First-principles data

formula; symmetry; case; method; remark; result
ordered In0.5Ga0.5P0.75Sb0.25; R3m; -; DFT (r2SCAN); -; "length of lattice vector a 4.139 angstrom; lattice constant c 40.64 angstrom; mass density 4.823 g/cc; mean NN distance 2.487 angstrom"
ordered CdSe0.125Te0.875; P-42m; -; Stillinger-Weber (force field); -; average volume per atom 33.1 A^3/atom
Rb4Li2BiSb; Amm2; +3% uniaxial strain along [001], other dimensions held; hybrid DFT (HSE06); -; computed band gap Eg 0.95 eV
Pd2Cd5Ag; Cmmm; -; hybrid DFT (HSE06); -; average volume per atom 18.4 A^3/atom
SnCuGe; F-43m; -; DFT-PBEsol; -; "ρ0λ averaged over transport directions 7.676 10⁻¹⁶ Ω m²; Poisson's ratio (Voigt–Reuss–Hill average) 0.464"
Cu2CdSiSeSTe2; P1; -; DFT (r2SCAN); -; enthalpy of formation -0.37 eV atom⁻¹
Pb4Se2STe; Cm; +2% uniaxial strain along [001], other dimensions held; HISS+SOC; doubtful: the k-points may have missed a band edge, or a crossing of bands; computed band gap Eg 0.87 eV
SnCdSeTe; P4mm; -; DFT (LDA); doubtful: it includes the strain energy of another functional's geometry; enthalpy of formation -0.33 eV atom⁻¹
ZrNi2In3; P6/mmm; -; DFT-PBEsol; -; enthalpy of formation -0.04 eV atom⁻¹
TiNi2; Fd-3m; -; TM; -; computed band gap Eg 0.00 eV
Fe7Pd; R-3m; -; HISS; -; net spin moment 2.72 μ_B/atom
LaAuSe2; C2/m; -3% biaxial strain in the (001) plane; DFT (r2SCAN); -; "longest Se bond length in the first coordination shell 2.419 angstrom; out-of-plane strain ε⊥ for the (001) orientation 2.912 %"
Ta3VMo2; P4/mmm; -; MACE-MPA-0 (machine-learned potential); -; average volume per atom 16.6 A^3/atom
ZrTiTa4Mo6; C2/m; at 7.5 GPa; DFT (r2SCAN); -; average volume per atom 16.2 A^3/atom
CsYO2; P63/mmc; -; DFT (LDA); doubtful: it includes the strain energy of another functional's geometry; enthalpy of formation -3.00 eV atom⁻¹
CsSnH2Br; Cm; -; DFT (r2SCAN); -; effective mass of electrons 0.61 m_0